Crystal	System	Functional	Remark	Result
atomic O adsorbed on Ir(111), with a quarter layer of O in fcc hollows (2×2)	coverage 0.98 per nm²	r2SCAN+rVV10	-	q_ads (Bader, net) -0.78 e; work function shift upon adsorption 0.11 eV; magnitude of the net Hirshfeld spin moment on the adsorbate 0.00 μ_B
Ti(OiPr)4 adsorbed on bare Ru(0001)	coverage 0.63 per nm², intact	r2SCAN+rVV10	-	q_ads (Bader, net) -0.14 e; work function shift upon adsorption -1.70 eV
OH adsorbed on α-cristobalite SiO2(101) with 2.4 OSiMe3 and 2.4 OH per nm²	coverage 0.61 per nm², intact	r2SCAN+rVV10	one of several forms of this termination; at best metastable, as a reacted form is lower in r2SCAN+rVV10	q_ads (Bader, net) -0.03 e; E_vac(after adsorption) − E_vac(before adsorption) 0.05 eV; magnitude of the net Hirshfeld spin moment on the adsorbate 0.94 μ_B
CF₃* on Rh(211)	-	rev-vdW-DF2	-	total net Bader charge summed over the adsorbate atoms -0.35 e; work-function difference between the surface with and without the adsorbate, one adsorbate per 1.07 nm² 0.47 eV; harmonic ν_max of the adsorbate 1032 1/cm
MoNF₅ adsorbed on the Mo/N-terminated (001) surface of β-Mo₂N	-	rev-vdW-DF2	-	total net Bader charge summed over the adsorbate atoms -2.60 e; work-function difference between the surface with and without the adsorbate, one adsorbate per 1.08 nm² 1.28 eV; harmonic ν_max of the adsorbate 633 1/cm
COOH on Mo(110) in the presence of preadsorbed Cp (2.3 × 10¹⁴ cm⁻²)	1.75 nm² cell	rev-vdW-DF2	-	total net Bader charge summed over the adsorbate atoms -1.01 e; adsorbate-induced work function change 0.22 eV; harmonic ν_max of the adsorbate 3466 1/cm
AlCl₃ on 1 ML OH-capped Si(111) (one OH atop each top Si)	coverage 0.87 per nm², intact	r2SCAN+rVV10	an idealized termination; some Bader basins are ill defined	q_ads (Bader, net) 0.06 e